DFT results

Task: estimate the rev-vdW-DF2 result for the reaction Al(CH3)2Cl2* → Al(CH3)Cl2* + CH3* on Al/Cu-terminated η2-CuAl(001) (axes b < c < a).
Answer: length of the breaking Al-C bond in the transition state 2.53 Å, abs(ν_imag) at the TS, rigid slab 105 cm⁻¹, net adsorbate charge at the transition state from Bader analysis -1.29 e and zero-point energy contribution to the forward activation barrier -0.01 eV